Computed values

[HSE06] ScGe₂SbS₅, 2D sheet, biaxial in-plane strain ε = +1.5% (remark: doubtful): electron affinity = 5.6 eV
[PBEsol] ordered WTe₁.₅S₀.₅, 2D sheet (remark: doubtful): electron affinity = 3.9 eV
[HSE06@PBE] WTe₂ (tungsten(IV) telluride), 2D sheet: electron affinity = 3.1 eV
[PBEsol] SnZrS4, sheet: electron affinity = 5.3 eV
[HSE06@PBE] Sb₂SeTe₂, 2D sheet, biaxial in-plane strain ε = +1%: electron affinity = 4.4 eV
[RPBE] SnSb₂Se₂Te₂, 2D sheet, ε = +3.2% along the shortest lattice translation, zero transverse strain (remark: doubtful): electron affinity = 4.5 eV
[PBE] Sn₃SSe₅, 2D sheet (remark: doubtful): electron affinity = 5.3 eV
[PBEsol] ScAsSe₂Te, 2D sheet, lattice fixed to that of ScSbSe₂Te (remark: doubtful): electron affinity = 4.7 eV